Computed values

Within HSE06 on r2SCAN geometries, an O atom (bonded to 4 Zn; 3.63 Å from the defect) at an O vacancy holding two H (charge 0; as two H on metals; the missing O was bonded to 4 Zn; nearest metals Zn at 1.6 Å, Zn at 1.8 Å, Zn at 2.3 Å, Zn at 2.6 Å and Zn at 3.4 Å) in non-crystalline Ga-Zn oxide of metal composition Ga:Zn = 1:2 (remark: such values missed their lab check; a learned potential made the glass) is found to have a C_Q(¹⁷O) of 3.06 MHz.

O interstitial near the amorphous La2O3/amorphous SiO2 interface (site 2.7 Å deep on the a-La2O3 side of interface 1, coordination 2 La + 1 O for q = 0, 3 La + 1 Si for q = -2) was studied in HSE06 (remark: one site in one model; a metastable level; this method missed its lab check), where its Fermi level above the amorphous La2O3 VBM at which charge states 0 and -1 have equal formation energy equals 1.93 eV, its E_C − E_t (0/-1, a-La2O3) equals 2.80 eV, its Fermi level above the amorphous SiO2 VBM at which charge states 0 and -1 have equal formation energy equals 4.03 eV and its E_C − E_t (0/-1, a-SiO2) equals 3.45 eV.

Within rev-vdW-DF2, the reaction AlH* → Al* + H* on Al/Cu-terminated η2-CuAl(001) (axes b < c < a) is found to have a d(Al–H) at the transition state for the bond being cleaved of 3.20 angstrom, a TS imaginary mode frequency with a frozen slab (absolute value) of 81 1/cm and a ΔZPE‡ (forward) of -0.03 eV.

Within rev-vdW-DF2, the reaction CH2CHCH2* → CH2CCH2* + H* on Si-terminated NiSi2(111) precovered with 15.6 Ni per nm² (1.15 nm² cell) is found to have a d(C–H) at the transition state for the bond being cleaved of 1.92 angstrom, a TS imaginary mode frequency with a frozen slab (absolute value) of 427 1/cm, a net Bader charge on the adsorbate in the activated complex of -0.47 e and a ΔZPE‡ (forward) of -0.17 eV.

near-interfacial O-site C in a heterostructure of amorphous Al2O3 on bixbyite-phase In2O3(001) (at a depth of 2.5 Å from interface 1 in bixbyite In2O3) was studied in r2SCAN (remark: one site in one model; shallow levels aren't counted; the defect moves or rebonds away from this site; includes a wider rearrangement of the stack), where its stable charge state with the Fermi level at the valence band maximum of bixbyite In2O3 equals 6 e and its stable charge state with the Fermi level at the conduction band minimum of bixbyite In2O3 equals 2 e.

A C–S defect pair (C_i–S_C) in 4H-SiC (at a hexagonal (h) C lattice site, total spin moment 1 μB in the +1 charge state and 0 μB in the 0 charge state, a metastable rather than ground state in the 0 charge state) was studied in r2SCAN, where its total mass-weighted distortion ΔQ (+1/0) equals 1.90 amu^½ Å and its largest atom displacement on changing charge state, +1/0 equals 0.27 angstrom.

A Zr–Ga defect pair (ZrAl–GaAl) in corundum (Al2O3) (charge 0, spin 1/2, about C1 symmetry, nucleus: Al with 6 O at 1.82 to 1.98 Å, 3.64 Å from the atom with the most spin) was studied in HSE06 (remark: this charge is never the stable one), where its ²⁷Al quadrupolar coupling constant equals -3.32 MHz, its electric field gradient asymmetry parameter equals 0.87, its spin-up minus spin-down electron count in the atom's Voronoi cell equals 0.003 electrons, its N_s↑ − N_s↓ in the atom's PAW sphere equals 0.002 electrons, its local p-channel spin population (PAW-sphere projection) equals 0.001 electrons and its d-orbital spin population in the atom's PAW sphere equals 0.001 electrons.

AlCo (space group Pm-3m) (tensile axis ∥ [100], all other σ_ij = 0) was studied in r2SCAN (remark: not checked against measurements; run without spin, though a magnetic state lies lower at the highest stress; approximate; only a few wavevectors were tested), where its critical true stress σ_c (phonon instability occurs first) equals 24.2 GPa and its nominal tensile strain at the onset of instability equals 26.2 %.

Within r2SCAN, an extra Mo atom in borophosphosilicate glass with three B and two P to 14 Si (charge +1, mean over cells' lowest sites) (remark: the glass is a bond-switching model) is found to have a Bader charge on the Mo atom of 1.52 e and a total spin magnetic moment of 3 μ_B.

Within TASK, O on N's site with added H near the interface of Al2O3 on GaN(0001) (4.1 Å into the GaN from interface 1, the Ga face, (0001), of GaN against Al2O3) (remark: one site in one model; the passivant doesn't stay bonded at the defect; its depth differs with its charge; the same calculation in HSE06 missed its lab check) is found to have an E_t − E_v (+2/0), GaN of 2.03 eV.

A C atom (bonded to 2 C and O) of intact adsorbed acetylacetone (enol) on bare Si0.5Ge0.5(100), with buckled dimers (p(2×2)) (coverage 0.82 per nm²) was studied in r2SCAN on r2SCAN+rVV10 geometries (remark: one random arrangement of the alloy), where its Bader charge on C in the ground state equals 0.37 e.

An In atom (with a share of the trapped electrons; neighbours O at 2.13, 2.19 and 2.40 Å; nearest metal In at 3.12 Å; 4.07 Å from the defect) at an O vacancy holding one H (charge -1; as H on metal; the missing O was bonded to 4 In; nearest metals In at 2.0 Å, In at 2.2 Å, In at 2.4 Å, In at 2.6 Å and Ga at 3.4 Å) in amorphous In-Ga oxide (In:Ga = 2:1) was studied in LAK ΔSCF on r2SCAN geometries (remark: not checked against measurements; a learned potential made the glass; it may ionize in a larger cell; metals trap two of the electrons, and in HSE06 such forms are almost never as stable as charge +1; includes a lasting rearrangement of the glass; without the cell's charged background, about 0.2 eV higher per unit of positive charge), where its In 3d core-level shift (CLS) from the mean In binding energy in the pristine film equals -0.65 eV.

Within LAK on r2SCAN geometries, a Ga atom (neighbours O at 1.79, 1.87, 1.99 and 2.24 Å; H at 1.63 Å; nearest metal Ga at 2.80 Å; 1.63 Å from the defect) at an O vacancy holding one H (charge +1; as H on metal; the missing O was bonded to 3 Ga; nearest metals Ga at 1.7 Å, Ga at 1.9 Å, Ga at 2.2 Å, In at 3.2 Å and Ga at 3.7 Å) in amorphous In-Ga oxide (In:Ga = 1:2) (remark: such values missed their lab check; a learned potential made the glass; includes a lasting rearrangement of the glass; the sign means little, as η is near 1) is found to have a ⁷¹Ga quadrupolar coupling constant C_Q of 20.8 MHz and a quadrupolar asymmetry parameter η_Q of 0.89.

A surface Si atom (bonded to 3 N and H; 0.3 Å below the adsorbate-free surface's top heavy atom) beside intact adsorbed Si2H6 on bare (0001) face of beta-Si3N4 (surface coverage 0.67 nm⁻²) was studied in r2SCAN on r2SCAN+rVV10 geometries (remark: the surface is metastable, as it has a lower form; at best metastable, as a reacted form is lower), where its Bader charge on Si in the ground state equals 2.96 e and its Bader atomic charge q(Si) in the core-hole final state, hole charge counted equals 2.73 e.

A Ga–As defect pair (GaAs–AsGa) in ZB GaAs (charge +1, spin 1/2, about Cs symmetry, nucleus: As with 4 Ga at 2.45 to 2.46 Å, 8.0 Å from the atom with the most spin, mean of 2 alike) was studied in DD-PBE0 on HSE06 geometries (remark: probably depends on the cell's size; sensitive to the k-mesh; the isotropic part lacks core polarization), where its A_iso(⁷⁵As) equals 5.94 MHz and its ⁷⁵As anisotropic hyperfine constant b (A∥ = a + 2b) equals 9.55 MHz.

Within RPBE on r2SCAN geometries, In impurity in Ti5Si3 (space group P6_3/mcm) (chemical potentials bounded by the elemental phases or spontaneous vacancy formation, competing compounds not considered) (remark: the same calculation in r2SCAN missed its lab check; this route is in doubt) is found to have an equilibrium activation energy for diffusion by the Ti vacancy mechanism, relative to its most stable site (Ti-rich limit) of 6.47 eV and an equilibrium E_a for Ti-vacancy-assisted diffusion from the ground-state site, Si-rich of 3.69 eV.

scission of AlH(CH3)2* into AlH(CH3)* and CH3* on Al-terminated θ CuAl2 (001), precovered with 2.2 1-(dimethylamino)-2-propanolate per nm² (1.83 nm² cell, dmap: 1-dimethylamino-2-propoxide) was studied in harmonic transition-state theory on r2SCAN+rVV10//rev-vdW-DF2 (remark: the same calculation in rev-vdW-DF2 missed its lab check on clean surfaces' barriers; the surface itself rearranges; the layer rearranges into a higher form than its reference, and a lower one may exist), where its log10(k_rev/s⁻¹) at 300 °C, per site at unit coverages equals 4.9 and its log10 γ (reaction probability per gas-phase collision with the surface, no blocking by the layer, 300 °C) equals -0.2.

V_Ga near the Al2SiO5/GaN(0001) interface (1.5 Å into the GaN from interface 2, the N face, (000-1), of GaN against Al2SiO5, at a site bonded to 4 N, Fermi level at the VBM of GaN, against α-Ga) was studied in HISS (remark: one site in one model; the defect moves or rebonds away from this site; a hybrid's energy for a metal is a doubtful reference; not checked against measurements), where its formation energy (q = +2) equals 2.71 eV and its formation energy (q = +1) equals 5.02 eV.

Within DD-PBE0 on HSE06 geometries, S on O's site next to S on O's site in monoclinic HfO2 (space group P21/c) (charge +1, spin 1/2, on the O site with 3 Hf at a mean 2.08 Å and the O site with 3 Hf at a mean 2.08 Å, about C1 symmetry, nucleus: Hf with 6 O at 2.04 to 2.25 Å and 1 S at 2.55 Å, 5.09 Å from the atom with the most spin) (remark: this charge is never the stable one; the isotropic part lacks core polarization) is found to have an A_iso(¹⁷⁷Hf) of 89.3 MHz and a ¹⁷⁷Hf anisotropic hyperfine parameter b (A∥ = a + 2b) of 9.81 MHz.

Within r2SCAN on r2SCAN+rVV10 geometries, Sn-substituted 2H-MoS2 (P63/mmc, 4.17% of Mo replaced, N_Sn = 7.7×10²⁰ cm⁻³) (bulk layered crystal, periodic neutral dopants, undoped r2SCAN+rVV10 lattice, site symmetry mm2, no SOC) (remark: not checked against measurements; another form is close in energy, and other methods may prefer it; its carriers are neither clearly free nor bound) is found to have a doping-induced shift of the lowest sublevel of the split conduction band edge (majority spin) of -0.297 eV, a spectral weight of the lowest sublevel of the split conduction band edge (majority spin) of 11 %, a ΔE on doping (2nd-lowest sublevel of the split CB edge, majority spin) of -0.145 eV, a spectral weight of the second-lowest CBM-derived level (majority spin) of 13 %, a third-lowest conduction band edge sublevel shift on doping (majority spin) of -0.086 eV and a spectral weight of the third-lowest level into which the conduction band edge splits, majority spin of 11 %.

fcc Ir Σ7 (321)[-111] symmetrical tilt boundary containing Co (energetically preferred site, 0.83 nm² of boundary area per solute atom) was studied in r2SCAN, where its minimum Co-Ir distance from the solute equals 2.69 angstrom, its QTAIM charge of the Co solute equals 0.62 e, its Hirshfeld magnetic moment on the Co solute atom equals 2.00 μ_B and its Voronoi volume of the Co solute equals 14.1 Å3.

solid Ru(C17H29)(CO)2H (C17H29 has SMILES CC(C)c1c[c-](C(C)C)c(C(C)C)c1C(C)C) (molecular crystal, space group C2/c, 4 formula units per primitive cell, an ordered model of a disordered crystal) was studied in r2SCAN-D4//rev-vdW-DF2 (remark: the same calculation in rev-vdW-DF2 missed its lab check on differences between like compounds; melting and decomposition are ignored; this method overstates metal-organics' vapor pressures, on average over tenfold), where its log₁₀(P_sat/Pa) at 25 °C equals -0.1, its log₁₀(P_sat/Pa) at 75 °C equals 2.4, its log₁₀(P_sat/Pa) at 125 °C equals 4.3, its log₁₀(P_sat/Pa) at 175 °C equals 5.7 and its subl. temp. (VP = 1 mmHg) equals 342 K.

WCl5 on hydroxylated β-Ga2O3(010) (5.8 terminal and 5.8 bridging OH per nm²) (adsorbed without dissociation, 0.73/nm²) was studied in HSE06-D3//r2SCAN+rVV10 (remark: not checked against measurements; a bond of the surface opens), where its adsorption energy, defined as E(adsorbate/surface) − E(surface) − E(free adsorbate) equals -2.74 eV.

V_P in zinc-blende GaP (space group F-43m) (net charge +3 e) was studied in PBEsol (partly with r2SCAN force constants) + T-matrix (remark: not checked against measurements; the defect's scattering is probably a little low; a charged defect's resonance can depend on the cell's size; a lower structure may have been missed; this charge state may not be the stable one), where its frequency of the lowest phonon-scattering resonance, sharp or broad, determined from scattering phase shifts equals 2.5 THz.

A Co substitutional on Ti (CoTi) in anatase TiO2 (space group I4_1/amd) (charge 0, spin 1/2, about C2v symmetry, nucleus: Ti with 6 O at 1.94 to 1.96 Å, 3.74 Å from the atom with the most spin, mean of 2 alike) was studied in PBEsol on HSE06 geometries (remark: not checked against measurements; a lower, rearranged state exists), where its ⁴⁷Ti QCC equals 10.8 MHz.

Within ωB97M-V//r2SCAN+rVV10, the reaction Li* + F* + DME(g) → Li vacancy + LiF(DME)(g) (DME = 1,2-dimethoxyethane) at a top Li atom (originally bonded to 5 F) on (100) LiF surface (1.18 nm² surface cell) (remark: not checked against measurements) is found to have an energy of the overall reaction per atom removed of 2.85 eV.

A N substitutional on O (NO) in rhombohedral AlLaO3 (space group R-3c) (total magnetic moment 1 μB for q = +4 and 0 μB for q = +3) was studied in DD-r2SCAN (remark: it has rearranged away from the named sites; such values missed their lab check), where its relaxation energy in charge state +4, from the equilibrium geometry of charge state +3 equals 1.37 eV, its Huang–Rhys factor S for relaxation in charge state +4 from the geometry of charge state +3 equals 37, its 1D effective phonon energy ħΩ, charge +4, +4/+3 CCD equals 32 meV, its relaxation energy in charge state +3, from the equilibrium geometry of charge state +4 equals 1.69 eV, its Huang–Rhys factor S for relaxation in charge state +3 from the geometry of charge state +4 equals 39 and its 1D effective phonon energy ħΩ, charge +3, +4/+3 CCD equals 39 meV.

The band of the rock of CH3 bonded to N (the 3rd highest in wavenumber of 3 such; 2 modes per cell) at the reacting site after the step SiMe3(NMe2) → SiMe3* + NMe2* on bare MgO(100) (1.4 nm² cell) was studied in r2SCAN+rVV10 (remark: not checked against measurements; the product may have lower forms), where its IR band intensity per simulation cell (electric field along the surface normal) equals 0.0 km/mol.

An N atom (in C8H24N4Ta; bonded to 2 C and Ta, and to Ni of the surface) of reacted Ta(NMe2)5 (split into C8H24N4Ta (on Ni and Si) and C2H6N (on Ni and Si)) on NiSi(010) (clean surface, Pnma indexing, b = shortest axis) (surface coverage 0.44 nm⁻²) was studied in r2SCAN on r2SCAN+rVV10 geometries (remark: the thin slab distorts; the surface is metastable, as it has a lower form; other products may be lower), where its Bader charge on N in the ground state equals -1.22 e, its Bader atomic charge q(N) in the core-hole final state, hole charge counted equals -1.18 e and its adsorbate's uptake of Bader electrons in response to core ionisation (overstates the charge transfer) equals 0.70.

a shorted metal-ferroelectric-metal structure of Pca2_1 Hf0.5Zr0.5O2(001) with O-terminated RuO2(100) as top and bottom electrodes (8 cation planes thick, ordered alloy, rutile RuO2 strained to fit the film, abrupt single-domain model, polarization counted from cubic fluorite, with 1/2 O added for each outermost cation at its top interface, polarized away from the top interface, at the interface that the polarization points away from) was studied in r2SCAN+rVV10 (remark: not checked against measurements; the film became distorted at an interface; the film reconstructed here), where its surface density of contacts between the film's Hf and the electrode's Ru equals 7.6 per nm², its minimum Hf(film)–Ru(electrode) interatomic distance d_min equals 3.08 angstrom, its average length of interfacial contacts between Hf atoms of the film and Ru atoms of the electrode equals 3.58 angstrom, its surface density of contacts between the film's Zr and the electrode's Ru equals 7.6 per nm², its minimum Zr(film)–Ru(electrode) interatomic distance d_min equals 3.21 angstrom and its average length of interfacial contacts between Zr atoms of the film and Ru atoms of the electrode equals 3.49 angstrom.

Within rev-vdW-DF2, the band of the bend of OH bonded to Ga (the higher in wavenumber of 2 such; one mode per cell) at the reacting site before the step O-H* + HfCl4 → O-HfCl3* + HCl on a-InGaZnO4 surface at a coverage of 6.9 OH/nm² (cell area 1.2 nm²) (remark: such values missed their lab check in r2SCAN+rVV10; one small patch, and a learned potential made the glass) is found to have a harmonic vibrational frequency of 872 1/cm.

An interstitial Al atom (Al_i) in zinc-blende InAs (net charge +3 e) was studied in PBEsol (remark: the host's gap nearly or wholly closes in this functional), where its spring constant along the Al–As axis for each of the 4 nearest As atoms equals 2.8 eV/Å² and its spring constant along the Al–In axis for each of the 6 nearest In atoms equals 1.5 eV/Å².